{"formula": "(11-22)-oriented hexagonal As4Hf5 surface", "sg": "P63/mcm, No. 193", "xc": "DFT (r2SCAN)", "surface energy [J/m²]": 1.1}
{"formula": "(0001)-oriented hexagonal AlHf4N2NaSb2 surface", "sg": "P63/mmc, No. 194", "xc": "r2SCAN+rVV10", "surface energy [J/m²]": 0.5}
{"formula": "(010)-oriented monoclinic Co2Ga4GeMg surface", "sg": "P2, No. 3", "case": "treated as non-magnetic", "xc": "r2SCAN+rVV10", "surface energy [J/m²]": 1.4}
{"formula": "(113)-oriented monoclinic F8S surface", "sg": "C2/c, No. 15", "xc": "r2SCAN+rVV10", "surface energy [J/m²]": 0.1}
{"formula": "(001)-oriented orthorhombic GaNiY2 surface", "sg": "Amm2, No. 38", "case": "treated as non-magnetic", "xc": "DFT (PBEsol)", "surface energy [J/m²]": 0.9}
{"formula": "(110)-oriented orthorhombic Ca4Na2O4Sn3Sr5 surface", "sg": "Cmmm, No. 65", "xc": "r2SCAN+rVV10", "surface energy [J/m²]": 0.8}
{"formula": "(100)-oriented cubic NbRh3 surface", "sg": "Pm-3m, No. 221", "xc": "DFT (r2SCAN)", "surface energy [J/m²]": 2.8}
{"formula": "(10-1)-oriented monoclinic BiIn3Te surface", "sg": "P21/m, No. 11", "xc": "r2SCAN+rVV10", "surface energy [J/m²]": 0.3}
{"formula": "LaNiSi2", "sg": "Cmcm", "case": "(150) surface, no spin", "xc": "DFT (r2SCAN)", "surface energy [J/m²]": 1.4}
{"formula": "(130)-oriented orthorhombic CuFe2HfInSb2Ta2 surface", "sg": "Imm2, No. 44", "case": "treated as non-magnetic", "xc": "DFT (r2SCAN)", "surface energy [J/m²]": 2.1}
{"formula": "(100)-oriented cubic Ir2O12S3 surface", "sg": "Ia-3d, No. 230", "xc": "DFT (r2SCAN)", "surface energy [J/m²]": 0.9}
{"formula": "(211)-oriented kotoite-type B2Cd3O6 surface", "xc": "DFT (r2SCAN)", "surface energy [J/m²]": 0.8}
{"formula": "(102)-oriented monoclinic Hf2Ir2Rh5Sb7Ta4 surface", "sg": "C2, No. 5", "xc": "DFT (r2SCAN)", "surface energy [J/m²]": 1.8}
{"formula": "(130)-oriented orthorhombic GeSiZr surface", "sg": "Cmcm, No. 63", "xc": "DFT (PBEsol)", "surface energy [J/m²]": 1.6}
{"formula": "(101)-oriented tetragonal N2NiO6 surface", "sg": "I41/a, No. 88", "xc": "r2SCAN+U+rVV10", "surface energy [J/m²]": 0.2}
{"formula": "(110)-oriented Heusler Rh2SnTi surface", "xc": "DFT (r2SCAN)", "surface energy [J/m²]": 1.2}
{"formula": "Na3AuO2", "sg": "P42/mnm", "case": "(001) surface", "xc": "DFT (r2SCAN)", "surface energy [J/m²]": 0.4}
{"formula": "(101)-oriented triclinic As8Bi23MoTe24 surface", "sg": "P1, No. 1", "xc": "r2SCAN+rVV10", "remark": "perhaps lowered by a distortion", "surface energy [J/m²]": 0.3}
{"formula": "(110)-oriented tetragonal Ba4OZn surface", "sg": "P4/nmm, No. 129", "xc": "DFT (r2SCAN)", "surface energy [J/m²]": 0.3}
{"formula": "AuNb2S4", "sg": "R-3m", "case": "(0001) surface", "xc": "r2SCAN+rVV10", "surface energy [J/m²]": 0.2}
{"formula": "(10-10)-oriented trigonal HLi17N6 surface", "sg": "P31m, No. 157", "xc": "DFT (r2SCAN)", "surface energy [J/m²]": 0.8}
{"formula": "(001)-oriented tetragonal Al2AuRu surface", "sg": "P4/mmm, No. 123", "xc": "DFT (r2SCAN)", "surface energy [J/m²]": 1.4}
{"formula": "potassium graphite (C8K)", "case": "(001) slab", "xc": "r2SCAN+rVV10", "surface energy [J/m²]": 0.3}
{"formula": "TiO(NO3)2", "sg": "C2/c", "case": "(310) surface", "xc": "r2SCAN+U+rVV10", "surface energy [J/m²]": 0.1}